First-principles data

DFT-r2SCAN predicts that InB3P3As in #156 has a formation energy from the elements of -0.07 eV per atom.
DFT-r2SCAN predicts that CdAgBi in P63mc has a formation energy from the elements of 0.10 eV per atom.